Calculated properties

Ag2Ni5 (I4/mmm, #139) by EAM (force field) (remark: without LO-TO splitting) => highest-frequency Γ mode without LO–TO splitting 281 cm⁻¹
InAl4P5 (R3m, #160), at p = 4.5 GPa by r2SCAN+D3(BJ) => volume 20.3 A^3/atom
TiNi4Al5 (P4/mmm, #123), constrained to the CoNi4Al5 lattice by r2SCAN meta-GGA => phonon-induced electrical resistivity parallel to the basal plane at 300 K 8.746 μΩ-cm, c-axis electron-phonon resistivity at 300 K 19.45 μΩ-cm, EPC constant λ 0.240, electron mean free path (EMFP) at 300 K 12.72 nm
Ga2AsPS6Se2 (P1, #1) by DFT (PBEsol) => hole effective mass (harmonic mean over directions) 0.719 m₀, isotropic shear modulus μ (Hill approximation) 14.40 GPa, Hill Young's modulus EH 35.32 GPa, highest phonon frequency at q = 0 for the cell used in the calculation 539.0 cm⁻¹, excess enthalpy over a mechanical mixture of P1 GaAsS3Se and P1 GaPS3Se 0.975 meV per atom, Poisson's ratio (Voigt–Reuss–Hill average) 0.227
HfV2S3Se3 (P3m1, #156) by rVV10 => c13 18.30 GPa, c33 41.80 GPa, c44 13.15 GPa, largest on-site spin moment 1.149 μB, Poisson's ratio (Voigt–Reuss–Hill average) 0.268
NbGa (Cmcm, #63), (010) in-plane biaxial strain of -1.5% by r2SCAN meta-GGA (remark: doubtful: the average over energy may be far from the value at the Fermi level itself, and can even change the other way) => average DOS within approximately ±0.2 eV of the Fermi level 0.241 states/eV per atom
Zr2AgZn6 (P6/mmm, #191) by DFT (PBEsol) => frequency of the lowest Γ-point optical mode (negative values denote imaginary frequencies) 85.52 cm⁻¹, phonon-induced electrical resistivity parallel to the basal plane at 300 K 48.24 μΩ-cm, c-axis electron-phonon resistivity at 300 K 15.92 μΩ-cm, EPC constant λ 0.466, electron mean free path (EMFP) at 300 K 5.079 nm
TlPS2Se2 (P1, #1) by B1WC => volume 26.1 A^3/atom
Ga3AlBAs5 (R3m), on the lattice of Ga3AlBP5 by DFT (PBEsol) => calculated smallest direct gap 0.254 eV
Ca2CdI6 (C2/m, #12) by r2SCAN+D3(BJ) => ΔHf -1.72 eV atom⁻¹
Li2MgZrSe4 (P2/m, #10) by r2SCAN+rVV10 => conduction-band effective mass 0.44 m₀
AuCu2In (P4/mmm, #123), constrained to the AuAg2In lattice by HSE06 hybrid DFT => calculated band-gap energy 0.00 eV
LaLuCN2O2 (P3m1, #156) by DFT (PBEsol) (remark: doubtful) => hole effective mass (harmonic mean over directions) 1.504 m₀
La2Ti4Co3Ir (Amm2, #38) by r2SCAN meta-GGA => ΔHf -0.30 eV atom⁻¹
Ca3Zn5O8 (P3m1, #156) by DFT (PBEsol) (remark: without LO-TO splitting) => highest-frequency Γ mode without LO–TO splitting 602 cm⁻¹
ZrTiCo2Si2 (Imma, #74) by HSE06 hybrid DFT => average DOS within approximately ±0.4 eV of the Fermi level 0.451 states/eV per atom, isotropic shear modulus μ (Hill approximation) 103.7 GPa, Hill Young's modulus EH 261.6 GPa, highest phonon frequency at q = 0 for the cell used in the calculation 441.4 cm⁻¹, excess enthalpy over a mechanical mixture of P4/nmm ZrCoSi and P4/nmm TiCoSi 24.90 meV per atom, Poisson's ratio (Voigt–Reuss–Hill average) 0.261